{"compound": "low-density amorphous InGaZnO4 (5.53 g/cm³)", "system": "O atom (bonded to 1 Ga and 3 Zn at 1.92 to 2.00 Å), pristine structure from quench run 8", "method": "HSE06 on r2SCAN geometries", "remark": "such values missed their lab check; a learned potential made the glass", "¹⁷O quadrupole coupling constant (C_Q) [MHz]": -1.50}